GGA-PBEsol gives Ca substituting for Ba in BaZn2 (space group Imma) (1 in 8) a density of states within about 0.4 eV of the Fermi level of 0.659 states/eV per atom.

HSE gives NaAgN2O4 (space group No. 43) (remark: doubtful: it relaxed to a cell whose proportions differ from the given one's by over 8%) a calculated smallest direct gap of 4.236 eV.

optB88-vdW gives Mg2AgInSe4 (space group No. 121) a calculated band gap of 1.13 eV.

GGA-PBEsol gives Li10CuAgO8 (space group No. 12) a volume of 9.8 Å³ per atom.

LC-ωPBE predicts that CaV2O5 (space group No. 11) has a calculated gap between filled and empty levels of 9.343 eV and a largest spin moment on one atom of 0.761 μB.

r²SCAN gives Zn2Sn2P2BiSb (space group No. 1) an energy of mixing from ZnSnPSb and ZnSnPBi in the Cc structure of 1.578 meV/atom.

r²SCAN+rVV10 predicts that NbNiSn (space group No. 194) has a density of states within about 0.4 eV of the Fermi level of 0.774 states/eV per atom.

DFT-LDA predicts that Ga-site W in zinc blende gallium(III) arsenide (substitution level 1/16) has a net spin moment of the cell of 1.074 μB and a largest spin moment on one atom of 0.682 μB.

r²SCAN gives the (110) facet of elpasolite cesium sodium iron chloride (t_film = 14.5 Å) a surface energy of 0.24 J/m².

PBEsol+DMFT predicts that ZrMo2Ga4 (space group No. 139) has a largest lasting moment of a d shell in the paramagnet of 0.125 μB, a largest instantaneous moment of a d shell of 1.747 μB and a mass enhancement of the quasiparticles of 1.098.

r²SCAN+SOC predicts that the (101) facet of Ru2IrSi3 (space group No. 123) (t_film = 11.2 Å) (remark: doubtful: it includes the strain energy of another functional's geometry) has a surface energy of 1.61 J/m².

HSE predicts that Ta2Nb2CN3 (space group No. 164) has a density of states within about 0.4 eV of the Fermi level of 0.297 states/eV per atom.

GGA-PBEsol predicts that ZnCo3Te4O12 (space group No. 2) (remark: not the ground state) has a shear modulus (Hill average) of 52.54 GPa, a Young's modulus (Hill average) of 136.6 GPa, a highest zone-centre vibration of the computed cell of 640.1 cm⁻¹, a largest spin moment on one atom of 2.499 μB, an energy of mixing from CoTeO3 and ZnTeO3 in the Pnma structure of 1.783 meV/atom and a Poisson's ratio (Hill average) of 0.300.

HSE06+D3(BJ) gives a neutral Bi-on-Se antisite (next to 6 Ba) in Ba2Bi2Se5 (space group P-3m1) (36-atom cell, from the pure elements) (remark: doubtful: it includes the strain energy of another functional's geometry) a formation energy of 3.99 eV.

GGA-PBEsol gives the (100) facet of Mg3ZnGa4 (space group No. 71) (t_film = 6.0 Å) a work function of 3.45 eV.

vdW-DF3-opt2 gives the (001) surface of Ni5GeAs2 (space group Immm) (16.8 Å film) a density of states within about 0.2 eV of the Fermi level of 0.600 states/eV per atom.